Calculated properties

## amorphous Ga-Zn oxide (Ga:Zn = 2:1), Ga atom (bonded to 4 O; 3.26 Å from the defect) at an O vacancy (charge +2; the missing O was bonded to 1 Ga and 2 Zn; nearest metals Ga at 1.9 Å, Zn at 2.9 Å, Ga at 2.9 Å, Zn at 3.0 Å and Zn at 3.1 Å)
LAK on r2SCAN geometries results
remark: such values missed their lab check; a learned potential made the glass; the sign means little, as η is near 1
NQCC C_Q for Ga-71: -17.7 MHz

## low-density a-InGaZnO$_4$ (ρ = 5.24 g/cm³), O atom (bonded to 1 In, 1 Ga and 2 Zn; to 1 In, 1 Ga and 1 Zn without the defect; 3.09 Å from the defect) at interstitial H (charge -1; as a hydroxyl; nearest metals Ga at 2.4 Å, Zn at 2.8 Å, In at 2.9 Å, Ga at 3.0 Å and Ga at 3.2 Å)
r2SCAN meta-GGA results
remark: not checked against measurements; a learned potential made the glass; it may ionize in a larger cell; metals trap two of the electrons, and in HSE06 such forms are almost never as stable as charge +1; includes a lasting rearrangement of the glass; without the cell's charged background, about 0.2 eV higher per unit of positive charge; with the core hole its sign may differ
O 1s BE shift (initial state only) vs. mean O BE of the defect-free film: 0.05 eV
O 1s binding energy shift without final-state effects, relative to the same atom in the absence of the defect: 0.20 eV

## diamond cubic Si, substitutional Pt adjacent to substitutional N, charge 0, spin 1/2, about C1 symmetry, nucleus: Si with 3 Si at 2.35 to 2.36 Å and 1 Pt at 2.37 Å, 2.37 Å from the atom with the most spin
r2SCAN on HSE06 geometries results
remark: this charge is never the stable one
∫(ρ↑ − ρ↓) dV over the atom's Voronoi cell: 0.182 electrons

## Nb4CoP [P4/mcc], r2SCAN structure
HSE06 + Boltzmann transport with a constant mean free path results
remark: the same calculation in r2SCAN missed its lab check; the mean Hall coefficient's sign depends on the scattering that is assumed
apparent carrier density 1/(e·abs(⟨R$_H$⟩)) at 295 K: 1.34 ×10²² cm⁻³
Hall-effect mobility at 295 K per nm of carrier mean free path: 1.29 cm²/(V s)

## an O vacancy near the interface of amorphous SiO2 on amorphous InGaZnO4 (model 2), 1.2 Å into the amorphous InGaZnO4 from interface 1, at a site bonded to 1 In + 2 Zn
HSE06 hybrid DFT results
remark: one site in one model; one charge is only metastable; the glass itself may hold the carrier; the defect moves or rebonds away from this site; a nearby site is lower; not converged with the cell's size; a lower structure may be missing; this method missed its lab check; includes rebonding
total mass-weighted displacement, +2/0: 15.4 amu^½ Å

## bare θ-TaN(0001), ending in Ta, etch step Cl2(g) → 2 Cl (each on 3 Ta) (Cl2 breaking its Cl-Cl bond), 0.89 nm² cell
RPBE//r2SCAN+rVV10 results
remark: not checked against measurements; its electronic state is in doubt; the surface is metastable, as it has a lower form
ΔE from the separated reactants to the product: -5.92 eV

## amorphous Ga-Zn oxide (Ga:Zn = 1:2), Zn atom (neighbours O at 1.88, 1.95, 2.03 and 2.07 Å; H at 1.92 Å; nearest metal Zn at 2.81 Å; 1.92 Å from the defect) at interstitial H (charge 0; as H on metal; nearest metals Zn at 1.7 Å, Zn at 1.9 Å, Zn at 2.9 Å, Zn at 3.0 Å and Ga at 3.1 Å)
r2SCAN meta-GGA results
remark: a learned potential made the glass; this form is never the stable one in HSE06
integrated s spin density within the atom's PAW sphere: -0.007 electrons
α minus β p-electron population in the atom's PAW sphere: 0.000 electrons
atomic d spin population ρ$_d$ within the PAW radius: 0.054 electrons

## aqueous conversion of [Ta(SO3)(OH)3(H2O)] (distorted octahedral, singlet, ligand bound by 2 O) to [Ta(HSO3)(OH)4(H2O)] (octahedral, singlet, ligand bound by 1 O, protonated at O), balanced by liquid water; ligand, in any protonation state: sulfite
PBE0-D3(BJ)/SMD//B3LYP-D4 with no outer waters results
remark: not checked against measurements
standard Gibbs free energy change at 25 °C: 17.8 kJ mol⁻¹

## an isolated pair of neutral Fe and Re atoms, lowest electronic state found, head-on collision, by centre-of-mass energy
scalar-relativistic LDA results
remark: not checked against measurements
minimum internuclear distance at a collision energy of 300 eV: 0.842 angstrom
minimum internuclear distance at a collision energy of 1000 eV: 0.639 angstrom
minimum internuclear distance at a collision energy of 3000 eV: 0.4643 angstrom

## NH$_2$ on Cl-terminated Si$_{0.5}$Ge$_{0.5}$(100)-(2×1), with one Cl per dimer atom, coverage 0.82 per nm², intact
r2SCAN+rVV10 results
remark: distant slab atoms move, so it may depend on the cell's size; one random arrangement of the alloy; at best metastable, as a reacted form is lower in r2SCAN+rVV10; a bond of the surface opens
substrate deformation energy E$_{def}$,sub: 1.44 eV
adsorbate distortion energy: 0.02 eV
E$_{int}$ between the deformed adsorbate and surface: -3.54 eV
nonlocal correlation contribution to the adsorption energy (dispersion): -0.18 eV
zero-point vibrational energy difference upon adsorption: 0.20 eV
highest harmonic wavenumber of the adsorbate: 3500 cm⁻¹

## Zn substituting for one Si atom 4.2 Å beneath the Ru/Si-terminated (110) surface of CsCl-type RuSi
RPBE on rescaled rev-vdW-DF2 geometries results
remark: the same calculation in rev-vdW-DF2 missed its lab check on pure metals
E$_f$(Zn_Si) with respect to solid Zn and Si: 0.80 eV

## bare CoSi2(111), ending in a Si-Co-Si trilayer, O atom (bonded to 2 Si of the surface) of reacted N2O (split into N2 (on Co) and O (on Si)), coverage 0.91 per nm²
RPBE ΔSCF on r2SCAN+rVV10 geometries results
remark: not checked against measurements; other products may be lower
O 1s BE shift (after adding the work function of the surface without adsorbates, reference: O attached to N in N$_2$O vapor): -6.29 eV

## Σ3 (111)[1$\bar{1}$0] symmetric tilt CSL boundary in CsCl-type IrAl with Ir substituted by Mn, substituting on the most open Ir site, one solute atom per 0.62 nm²
r2SCAN meta-GGA results
remark: not checked against measurements
energy change on moving the solute from a substitutional site in bulk IrAl to the segregation site: 0.05 eV

## SiMe3Cl adsorbed on aminated monoclinic HfO2(001), with 3.8 bridging NH2 and 3.8 bridging OH per nm², coverage 0.95 per nm², intact
r2SCAN+rVV10 results
remark: not checked against measurements; the surface is metastable, as it has a lower form; at best metastable, as a reacted form is lower in r2SCAN+rVV10
adsorption energy, defined as E(adsorbate/surface) − E(surface) − E(free adsorbate): -0.54 eV

## non-crystalline Si$_3$N$_4$ with 4.3 surface NH$_2$ and 4.3 surface NH per square nanometer, reaction [C6H4N3]* + MoO2Cl2 → Cl* + [C6H4N3]MoO2Cl at a full inhibitor layer of benzotriazole (bound by benzotriazole + NH2* → C6H4N3* + NH3; 3.4 per nm²), less one molecule per cell,, 1.16 nm² cell, gas at 10 Pa
transition-state theory on optB88-vdW//r2SCAN+rVV10 results
remark: not checked against measurements; from a constrained structure, not a true saddle; its edge-sharing tetrahedra may be unusually reactive; one patch of a glass that a learned potential made; the slab has a lower form; with estimated vibrations
E$_a$(from adsorbed state, 400 °C) in the Arrhenius rate law: 1.20 eV
log10 k$_{fwd}$ (k$_{fwd}$ in s⁻¹, adsorbed reactant) at 400 °C: 4.3
log10 of the backward rate constant (s⁻¹) at 400 °C: 11.0
log10 of the reactive sticking probability at 400 °C: -4.6

## Ge–H bond-breaking reaction between the F⁻ anion and GeH$_3$-H with water as solvent, 3 further explicit waters, etchant at 1 mol/L, direct path with no adduct
PBE0-D3(BJ)/SMD//B3LYP-D4 results
remark: this method missed its lab check
ΔG(separated reactants → reactant complex) at 25 °C: 28.6 kJ mol⁻¹
ΔG‡ vs. separated reactants (Ge–F formation, Ge–H cleavage, H transfer, 25 °C): 161.1 kJ mol⁻¹
ΔG of the product complex vs. separated reactants (25 °C): 50.3 kJ mol⁻¹